Calculated properties

[r2SCAN+U] CrSbO₄ (space group I-4m2): ΔHf = -1.89 eV/atom
[DFT-r2SCAN] Rb₃PuF₇ (space group Cm): ΔHf = -3.45 eV/atom
[r2SCAN+U] Rb3UI2Br6 (space group C2/m): ΔHf = -1.59 eV/atom
[DFT-r2SCAN] CsGaO₂ (space group Cmce): ΔHf = -2.00 eV/atom
[DFT-r2SCAN] Ca₈Pd₅Au (space group I-4): ΔHf = -0.60 eV/atom
[DFT-r2SCAN] Y₃Ga₄Al₄ (space group Immm): ΔHf = -0.51 eV/atom
[r2SCAN+rVV10] Rb₂HoBiSe₄ (space group P2/m): ΔHf = -1.48 eV/atom
[DFT-r2SCAN] Y₂CoRhZn (space group Imm2): ΔHf = -0.48 eV/atom
[DFT-r2SCAN] AuScS₂ (space group R3m): ΔHf = -1.25 eV/atom
[DFT-r2SCAN] LaPdIn₂ (space group Cmcm): ΔHf = -0.77 eV/atom
[DFT-r2SCAN] Ta2MoCo (space group P4/mmm): ΔHf = -0.17 eV/atom
[DFT-r2SCAN] SrAu₁₀Al₂ (space group Fmmm): ΔHf = -0.37 eV/atom